Crystal & Symmetry & Case & Method & Density of states within about 0.4 eV of the Fermi level [states/eV per atom] \\
\hline
Y$_4$ScSe$_7$ & Cm & substitutional S impurity at the Se site (SSe) (site 5 of 7), substituted fraction x = 1/21 & DFT (PBEsol) & 0.232 \\